First-principles data

Calculations on Ba2PtZnP2 [P-6m2] with r²SCAN yield a crystal density of 6.66 g/cm^3, an E_hull (compound itself excluded from the hull) of 79 meV per atom, an E_coh per atom of 4.03 eV atom⁻¹ and a D(E_F) of 0.37 per eV per atom.